rev-vdW-DF2 gives adsorbed (CH3)3Ga on a bare TiN(100) surface (molecularly adsorbed at 0.86 per nm²) a minimum Ga-N distance between adsorbate Ga and surface N of 2.11 Å.

r²SCAN+rVV10 predicts that GaEt3 adsorbed on β-Si3N4(0001) with 6.0 NH2 and 6.0 NH per nm² (molecularly adsorbed at 0.67 per nm²) has a minimum Ga-N distance between adsorbate Ga and surface N of 2.14 Å and a largest Ga-C bond length change, adsorbed minus free molecule of 0.034 Å.